| Formula | System | Method | Remark | Zero-point-exclusive overall barrier height [eV] |
|---|---|---|---|---|
| inward diffusion of F at the Al-terminated θ-CuAl2(001) surface | the most weakly bound atom of an adsorbed layer of 9.6 F atoms/nm² (7 per cell), with the others left on the surface, from its most stable site on the surface to that up to 2.15 Å deep | RPBE on rescaled rev-vdW-DF2 geometries | not checked against measurements; the layer reconstructs the surface, and other reconstructions may be lower; a whole plane shifted sideways, so it may depend on the slab's size; the saddle leads to a state with a displaced host atom | 1.52 |